DFT results

With r2SCAN and r2SCAN+rVV10, we obtain for Ag₂SiSe₃ in Cc, monoclinic (remark: signs depend on the cell's orientation) an ions' part of the Pockels coefficient (r11) of 2.46 pm/V, an ions' part of the Pockels coefficient (r21) of -1.33 pm/V, an ions' part of the Pockels coefficient (r62) of -0.62 pm/V, an ions' part of the Pockels coefficient (r23) of 0.83 pm/V, an ions' part of the Pockels coefficient (r42) of 0.55 pm/V and an ions' part of the Pockels coefficient (r31) of -0.48 pm/V.
Calculations on CaMg2AsP in P3m1 with DFT (r2SCAN) (remark: signs depend on the cell's orientation) yield an ions' part of the Pockels coefficient (r33) of 0.22 pm/V, an ions' part of the Pockels coefficient (r51) of -0.01 pm/V, an ions' part of the Pockels coefficient (r22) of -0.01 pm/V and an ions' part of the Pockels coefficient (r13) of -0.09 pm/V.
With r2SCAN and r2SCAN+rVV10, we obtain for Ga2TeSeS in Cc (remark: signs depend on the cell's orientation) an ions' part of the Pockels coefficient (r33) of 1.43 pm/V, an ions' part of the Pockels coefficient (r13) of -2.26 pm/V, an ions' part of the Pockels coefficient (r11) of 1.83 pm/V, an ions' part of the Pockels coefficient (r23) of -0.35 pm/V, an ions' part of the Pockels coefficient (r51) of -0.45 pm/V and an ions' part of the Pockels coefficient (r42) of -0.10 pm/V.
Calculations on ZnZrNb2O8 in P2 with DFT (r2SCAN) (remark: signs depend on the cell's orientation) yield an ions' part of the Pockels coefficient (r43) of -2.21 pm/V, an ions' part of the Pockels coefficient (r63) of -2.25 pm/V, an ions' part of the Pockels coefficient (r22) of 1.02 pm/V, an ions' part of the Pockels coefficient (r61) of -1.08 pm/V, an ions' part of the Pockels coefficient (r41) of 0.93 pm/V and an ions' part of the Pockels coefficient (r12) of -0.14 pm/V.